Simulation summary

trigonal Cl6 Na1 Np1 Rb1 (P-31c, no. 163)
functional: r2SCAN+rVV10
energy separation to the next valence band of the same spin: 0.00 eV
absolute energy difference between the majority- and minority-spin VBMs: 1.21 eV